amorphous 2:3:1 indium-gallium-zinc oxide, O atom (bonded to 3 Ga at 1.89 to 1.92 Å), defect-free, quenched sample 1
functional: r²SCAN with semicore states
remark: such values missed their lab check; a learned potential made the glass
¹⁷O QCC (C_Q): 5.89 MHz

YCu4In [F-43m], r2SCAN structure
functional: LAK
remark: its Fermi surface is small, so slight doping could change this greatly
average Fermi velocity: 4.03 ×10⁵ m/s

reaction of RhCl3 with N2H4 to form Rh(NH2NH)Cl2 and HCl in the gas phase
functional: ωB97X-D3(BJ)
Rh-N bond length in the first product (bond formed by the reaction): 1.94 Å
BO_Mayer(Rh–N) of the new bond in product 1: 1.55
net atomic charge of Rh in the first product by Hirshfeld partitioning: 0.39 e
newly formed H–Cl bond distance in product 2: 1.28 Å
H–Cl Mayer bond order in the second product (new bond): 0.99

hydroxylated α-Al2O3(0001) surface with 15.3 bridging OH groups per nm², O atom (in C2H7OSi; bonded to H and Si; accepting an H bond from O, donating an H bond to O) of the adsorbed product of the step O-SiMe2(NMe2)* + H2O → O-SiMe2(OH)* + HNMe2 (earlier: SiMe2(NMe2)2 binds at O-H and loses NMe2 as HNMe2), coverage 0.73 per nm²
functional: r²SCAN+rVV10
remark: the product may have lower forms
bonded O–H distance: 0.98 Å
bonded O–Si distance: 1.66 Å
d(H···A) of the H-bond accepted from O: 1.80 Å
H-to-acceptor separation in the H bond donated to oxygen: 1.83 Å
Δz above the uppermost heavy atom of the adsorbate-free surface: 2.2 Å

reduced-density amorphous InGaZnO4 (ρ = 5.24 g cm⁻³), Ga atom (neighbours O at 1.84, 1.84, 1.90 and 1.92 Å; nearest metal Zn at 3.02 Å; 4.48 Å from the defect) at an O vacancy (charge +1; the missing O was bonded to 1 In and 3 Zn; nearest metals In at 1.9 Å, Zn at 2.3 Å, Zn at 2.3 Å, Zn at 2.5 Å and Ga at 3.8 Å)
functional: r2SCAN
remark: a learned potential made the glass; this form is never the stable one in HSE06
atomic s spin population ρ_s in the PAW sphere: 0.006 electrons
p component of the local spin magnetization in the PAW sphere: 0.005 electrons
l = 2 spin population in the atom's PAW augmentation sphere: 0.000 electrons

NH2(ads) on Al3Ta(110) with Al termination
functional: rev-vdW-DF2
remark: this method missed its lab check
formation energy relative to NH3(g) and H2(g): -1.20 eV

amorphous 1:1:2 indium-gallium-zinc oxide, O atom (neighbours Zn at 1.95 Å (which has 4 O), Zn at 1.98 Å (4 O), Zn at 1.98 Å (4 O), In at 2.24 Å (4 O); 3.75 Å from the defect) at an O vacancy (charge +1; the missing O was bonded to 2 In and 1 Ga; nearest metals In at 2.1 Å, Ga at 2.5 Å, In at 2.6 Å, Zn at 3.1 Å and In at 4.0 Å)
functional: r2SCAN
remark: a learned potential made the glass; this form is never the stable one in HSE06
atomic s spin population ρ_s in the PAW sphere: 0.007 electrons
p component of the local spin magnetization in the PAW sphere: 0.069 electrons

Si–N bond cleavage by aqueous OH⁻ in the silicon nitride cluster model Si(NH2)2F-NHSiH3, 4 further explicit waters, etchant at 1 mol/L, associative path
functional: ωB97M-V/SMD//B3LYP-D4
remark: this method missed its lab check
electronic energy of the reactant complex relative to the isolated reactants: -43.4 kJ/mol
electronic energy of transition state 1 (silicon–oxygen bond formation) referenced to the infinitely separated reactants: -12.2 kJ/mol
electronic energy of adduct IM1 with respect to the separated reactants: -97.5 kJ/mol
electronic energy ΔE of the second TS (transfer of H) measured from the separated reactants: -54.1 kJ/mol
electronic energy of the second reaction intermediate (adduct) measured from the reactants at infinite separation: -57.4 kJ/mol
ΔE_el(TS3, Si–N cleavage + H transfer) vs. separated reactants: -53.7 kJ/mol